{"formula": "monoclinic Au₆CuAl₂", "sg": "#12", "case": "+1.2% biaxial strain in the (001) plane", "xc": "r2SCAN", "cell volume per atom [Å3/atom]": 17}
{"formula": "UPO", "sg": "P4/nmm", "xc": "PBEsol", "cell volume per atom [Å3/atom]": 14}
{"formula": "Co4AgTi5", "sg": "P4/mmm", "xc": "r2SCAN", "remark": "doubtful", "GH [GPa]": 70.87, "Young's modulus E in the Hill approximation [GPa]": 182.9, "elastic stiffness constant C11 [GPa]": 250.1, "elastic stiffness constant C12 [GPa]": 83.42, "elastic stiffness constant C13 [GPa]": 109.8, "elastic stiffness constant C33 [GPa]": 204.5}
{"formula": "AuHg2InS4", "sg": "Cm", "xc": "PET-MAD-S 1.6 (machine-learned potential)", "cell volume per atom [Å3/atom]": 25}
{"formula": "tetragonal Cd₅OTe₄", "sg": "#119", "case": "-3.6% uniaxial strain along [001], other dimensions held", "xc": "OFR2", "theoretical minimum direct band gap [eV]": 0.797}
{"formula": "tetragonal Sc₅Fe₄Cu", "sg": "#123", "xc": "PET-OMat-S (machine-learned potential)", "elastic stiffness constant C44 [GPa]": 35.21, "Poisson's ratio (Voigt–Reuss–Hill average)": 0.309, "longitudinal wave velocity of the polycrystalline aggregate [km/s]": 4.899, "shear sound speed (polycrystalline) [km/s]": 2.576, "ΘD (elastic) [K]": 343.1}
{"formula": "orthorhombic Fe₄Pt₃Ni", "sg": "#47", "xc": "MACE-MPA-0 (machine-learned potential)", "cell volume per atom [Å3/atom]": 13}
{"formula": "trigonal HfNbSnS₆", "sg": "#149", "xc": "rev-vdW-DF2", "cell volume per atom [Å3/atom]": 22}
{"formula": "tetragonal Mo₆AlSi", "sg": "#123", "case": "on the lattice of Fe6AlSi", "xc": "LAK", "theoretical bandgap energy [eV]": 0.0}
{"formula": "monoclinic B₆As₅Sb", "sg": "#6", "case": "-2% biaxial strain in the (100) plane", "xc": "r2SCAN", "effective mass of electrons [m_e]": 0.30}
{"formula": "hexagonal Fe₃Ge", "xc": "MACE-MPA-0 (machine-learned potential)", "enthalpy of formation [eV/atom]": -0.1}
{"formula": "orthorhombic ordered Ta₃Te₁.₅S₀.₅", "sg": "#38", "xc": "vdW-DF", "theoretical bandgap energy [eV]": 0.0}
{"formula": "tetragonal Hf₂VIn", "sg": "#123", "case": "+1% biaxial strain in the (001) plane, other dimensions held", "xc": "r2SCAN", "N(E) within ~0.2 eV of EF [states/eV per atom]": 1.003, "average Fermi velocity [10⁵ m/s]": 2.957, "strain energy [meV atom⁻¹]": 3.214, "mean biaxial stress (tension positive) [GPa]": 2.608}
{"formula": "triclinic CuAgAl₂Te₄", "sg": "#1", "xc": "SCAN0", "theoretical bandgap energy [eV]": 1.6}
{"formula": "tetragonal Hf₃ScP₂", "sg": "#115", "xc": "PBEsol", "cell volume per atom [Å3/atom]": 17}
{"formula": "rhombohedral RbAuF₆", "sg": "#148", "xc": "G0W0+BSE", "binding energy of the lowest zero-momentum exciton [eV]": 4.546, "energy of the lowest optically active exciton [eV]": 5.101}
{"formula": "monoclinic MoZr₅N₅", "sg": "#12", "xc": "PET-OMAD-S (machine-learned potential)", "remark": "without LO-TO splitting", "highest phonon wavenumber at q = 0 (without LO–TO splitting) [cm^-1]": 536}
{"formula": "Hf2Co7", "sg": "C2/m", "xc": "MACE-MPA-0 (machine-learned potential)", "enthalpy of formation [eV/atom]": -0.3}
{"formula": "CuS", "sg": "F-43m", "xc": "HSE06", "theoretical bandgap energy [eV]": 0.0}
{"formula": "tetragonal Fe₇Pt", "sg": "#139", "xc": "HSE06", "N(E) within ~0.2 eV of EF [states/eV per atom]": 0.253, "spin polarization near the Fermi level [%]": -5.95, "max. atomic spin moment ms [Bohr magnetons]": 3.350}
{"formula": "tetragonal WCoNi₂Al₄", "sg": "#123", "xc": "HSEsol", "total magnetic moment per atom [Bohr magnetons per atom]": 0.2}
{"formula": "rhombohedral Pt₃Te₂", "sg": "#155", "xc": "mBEEF", "N(E) within ~0.2 eV of EF [states/eV per atom]": 0.317}
{"formula": "trigonal Na₂ThP₂", "sg": "#164", "xc": "HSE06", "cell volume per atom [Å3/atom]": 24}
{"formula": "trigonal In₄NPBi₂", "sg": "#156", "xc": "r2SCAN", "remark": "doubtful: this method may have relaxed the cell to another structure than the given one", "cell volume per atom [Å3/atom]": 28}
{"formula": "MnSe", "sg": "P-3m1", "case": "+2% biaxial strain in the (0001) plane, other dimensions held", "xc": "HSE06+BSE", "optical reflectivity at a wavelength of 589 nm [%]": 21.12, "RI at 589 nm": 2.700, "experimental value": "unstrained MnSe (cubic, Fm-3m): refractive index 2.697"}
{"formula": "tetragonal WNi₂", "sg": "#139", "xc": "r²SCAN+rVV10", "N(E) within ~0.2 eV of EF [states/eV per atom]": 0.522, "average Fermi velocity [10⁵ m/s]": 1.913}
{"formula": "Sn3Si6C", "sg": "Imm2", "case": "+0.5% biaxial strain in the (001) plane", "xc": "PBEsol", "theoretical bandgap energy [eV]": 0.0}
{"formula": "tetragonal NiAg₆", "sg": "#139", "xc": "MACE-MPA-0 (machine-learned potential)", "cell volume per atom [Å3/atom]": 17}
{"formula": "tetragonal Ba₂Ga₃Al₄Ge", "sg": "#115", "case": "+3% biaxial strain in the (001) plane", "xc": "HSE03", "theoretical bandgap energy [eV]": 0.0}
{"formula": "In5AsSb4", "sg": "R3m", "case": "+3% biaxial strain in the (0001) plane", "xc": "PET-MAD-S 1.6 (machine-learned potential)", "strain energy [meV atom⁻¹]": 16.73, "mean biaxial stress (tension positive) [GPa]": 2.587}
{"formula": "Ba2CaSeO6", "sg": "Fm-3m", "xc": "HSE06", "theoretical bandgap energy [eV]": 4.4}
{"formula": "monoclinic ZrO₂", "case": "+2.25% shear strain between [100] and [010]", "xc": "HSE06+BSE", "n(589 nm) with excitonic effects": 2.293, "experimental value": "unstrained ZrO2 (baddeleyite, P21/c): refractive index 2.2 (at 589 nm)"}